Simulation summary

GGA-PBEsol run on GeSb2S4, sheet, -1% biaxial strain in its plane finished: mean distance to the nearest neighbour = 2.626 Å, height between the outermost atoms = 9.916 Å, shortest distance from Sb to its first shell of neighbours = 2.630 Å, longest distance from Sb to its first shell of neighbours = 2.852 Å
LDA run on monoclinic SnSi3O8 in C2, #5, ε = +1% along [001], all other strain components zero finished: mean distance to the nearest neighbour = 1.645 Å, shortest distance from Si to its first shell of neighbours = 1.612 Å, longest distance from Si to its first shell of neighbours = 1.630 Å